Computed values

Crystal, Symmetry, System, Functional, Result
trigonal Si7C, P3m1, under uniaxial strain of +0.8% in the [11-20] direction, PET-MAD-S 1.6 (machine-learned potential), "energy difference ΔE with respect to the unstrained lattice 0.520 meV per atom; σ (uniaxial, tension positive) 1.185 GPa"
tetragonal RbCuTe, P4/nmm, "biaxial ε_∥ = -0.5%, (001) plane", PET-OMAD-S (machine-learned potential), energy difference ΔE with respect to the unstrained lattice 0.114 meV per atom; mean in-plane stress (negative in compression) -0.125 GPa